Compound  Space group  System  Method  Remark  Result
Mn3Rb2S4  C2/m, monoclinic  neutral vacancy on the Mn sublattice (V_{Mn}) (site 1 of 2), relative to the pure elements, supercell of 36 atoms  r²SCAN  not the ground state; doubtful: it includes the strain energy of another functional's geometry  formation enthalpy 2.58 eV
triclinic CuWO4  P-1  Ti substituting for Cu, 1 in 4  HSE06  not the ground state  energy of substitution -5.22 eV
Er2Ba3O5Cl2  I4/mmm, tetragonal  neutral vacancy on the O sublattice (V_{O}) (6-fold site), supercell size: 24 atoms  HSE06  -  computed width of the largest electronic gap close to E_F 1.960 eV; computed ε(lowest unoccupied) − ε(highest occupied) 0.949 eV; net spin magnetic moment per cell 12 Bohr magnetons; maximum local spin moment 2.964 Bohr magnetons
Ga2AgAsSe2  I-4m2, tetragonal  Zn-for-Ga substitution (Zn_{Ga}), on 1 of 10 sublattice sites  PBEsol  -  energy of substitution 0.38 eV
MoV3Ta2  R-3m, rhombohedral  Cr-for-vanadium substitution (Cr_{V}), on 1 of 12 sublattice sites  LDA  doubtful: it includes the strain energy of another functional's geometry  energy of substitution 0.02 eV
AuIr2Ta2  P4/mbm, tetragonal  -  r²SCAN+SOC  -  near-Fermi-level density of states (DOS, window half-width ≈ 0.4 eV) 0.550 states/eV per atom
Mg2Hg4SeS5  P1  -  r²SCAN  -  average distance d_avg from Se to the 4 nearest atoms 2.618 angstrom
AgYSrSSe2  Cmcm, orthorhombic  -  HSE06  -  computed energy band gap 2.34 eV
MnLi2Br5  Cm, monoclinic  Ni-for-Mn substitution (Ni_{Mn}), on 1 of 4 sublattice sites  r²SCAN+rVV10  -  energy of substitution 2.23 eV
ZnCuPdCa  R3m, rhombohedral  (11-20) facet, slab thickness = 6.4 Å  r²SCAN+D3(BJ)  -  computed energy band gap 0.00 eV
AuMoV2  P4/mmm, tetragonal  (110) facet, slab thickness = 8.8 Å  HISS  -  computed energy band gap 0.00 eV
Co8Si  I4/mmm, tetragonal  (110) facet, slab thickness = 15.6 Å  PBEsol  -  near-Fermi-level density of states (DOS, window half-width ≈ 0.2 eV) 1.167 states/eV per atom; spin polarization around the Fermi energy -61.58 %; maximum local spin moment 1.662 Bohr magnetons
Hf2ZrTiN2  Amm2  (010) surface, 11.2 Å film  LDA  -  electron work function 3.79 eV
MnSr2O3F  P4/nmm, tetragonal  (100) facet, slab thickness = 7.6 Å  optB88-vdW  not the ground state  total magnetic moment per atom 0.57 μB/atom
In2SbBi  P-4m2, tetragonal  Al-for-In substitution (Al_{In}), on 1 of 16 sublattice sites  PBEsol0  -  computed width of the largest electronic gap close to E_F 0.876 eV; computed ε(lowest unoccupied) − ε(highest occupied) 0.876 eV
WPt3  Pmmn  (100) surface, 9.1 Å film  HSEsol+SOC  -  electron work function 5.56 eV
B2 InRh  -  Mn-for-Rh substitution (Mn_{Rh}), on 1 of 16 sublattice sites  LDA  -  energy of substitution 1.68 eV
Ga2Ag2SeTe3  C2, monoclinic  -  r²SCAN  -  a-axis lattice constant 13.28 angstrom; lattice parameter b 6.325 angstrom; cell length c 6.243 angstrom
Mn2FePtNi6Pd2  P1  -  r²SCAN  -  average distance d_avg from Pd to the 12 nearest atoms 2.614 angstrom
VTaO5  Pmc21, orthorhombic  neutral vanadium antisite on the Ta site, relative to the pure elements, supercell of 28 atoms  optB88-vdW  doubtful: it includes the strain energy of another functional's geometry  formation enthalpy 1.73 eV
Ga3PtRu2  Cmmm, orthorhombic  -  MACE-MPA-0 (machine-learned potential)  without LO-TO splitting  highest phonon wavenumber at q = 0 (without LO–TO splitting) 213 cm⁻¹
L12 Ru3Nb  -  -  HSE06  doubtful: it includes the strain energy of another functional's geometry  ΔH_f -0.19 eV/atom
CdAuCsSe2  C2/m, monoclinic  neutral vacancy on the Cd sublattice (V_{Cd}), relative to the pure elements, supercell of 30 atoms  r²SCAN  -  formation enthalpy 3.17 eV
Ge4SSe2Te  Pm, monoclinic  -  HSE06  -  computed energy band gap 1.27 eV